First-principles data

Compound  Symmetry  Case  Theory  Remark  Result
Sr<sub>4</sub>PtO<sub>6</sub>  R-3c  -  DD-r2SCANH with spin-orbit coupling  -  excess of the smallest direct bandgap over the fundamental bandgap at the DD-r2SCANH level 0.00 eV
SrIn<sub>2</sub>O<sub>4</sub>  Pnma  Mo incorporated on the In sublattice  the study of a defect (r2SCAN, against HSE06's band edges)  -  E<sub>form</sub> (mid-gap Fermi level, growth conditions favoring the defect) -1.17 eV
SrRh<sub>2</sub>Sb<sub>2</sub>  P4/nmm  -  r2SCAN+rVV10  the magnetic order is undecided  largest atomic magnetic moment 0.31 μ_B; volume magnetization μ<sub>0M</sub> 0.00 T; magnitude of the spin polarisation of the Fermi-level density of states 0.00 %; energetic preference for ferromagnetism over the lowest-lying alternative ordering -1 meV per magnetic atom
CaYAl<sub>4</sub>  F-43m  -  r2SCAN  -  calculated electronic band gap 0.00 eV
CuGaSnS<sub>4</sub>  P4<sub>1</sub>22  -  the study of doping limits (r2SCAN+rVV10, against HSE06's band edges)  -  E<sub>pin</sub>(p-type) − E<sub>VBM</sub> 0.86 eV; n-type doping limit below the conduction band minimum 0.02 eV
SrCa<sub>2</sub>Mg  P4mm  -  r2SCAN  -  K<sub>0</sub> 19 GPa
Zr<sub>4</sub>Ga<sub>3</sub>Ge  Pmm2  -  r2SCAN  -  rigidity modulus 80 GPa; E 199 GPa
Mg<sub>2</sub>InSbN<sub>4</sub>  Pc  -  r2SCAN+rVV10  -  crystallographic density D<sub>x</sub> 5.11 g cm⁻³; energy relative to the most stable decomposition products 0 meV per atom; cohesive energy 4.02 eV/atom